## Rh4La2Si4ON (P4/mmm)
DFT-r2SCAN results
V/N: 16 Å3/atom

## Zn2Ag2Sr3Sb4 (P-3m1)
DFT-r2SCAN results
V/N: 28 Å3/atom

## CoV (Pm-3m), uniaxial strain ε = +3% along [111]
MEAM (force field) results
V/N: 11 Å3/atom

## IrRbCs2F6 (I4/m)
PET-OMat-S (machine-learned potential) results
V/N: 21 Å3/atom

## BiSb2Te3 (P-3m1)
SCAN+rVV10 results
V/N: 32 Å3/atom

## CdZn3S2Te2 (R3m)
DFT-r2SCAN results
V/N: 25 Å3/atom

## In2F3 (C2/m)
DFT-HSE06 results
V/N: 19 Å3/atom

## ordered Sn0.5Si1.5GeC (Cm), under an applied pressure of 1.5 GPa
DFT-PBEsol results
V/N: 16 Å3/atom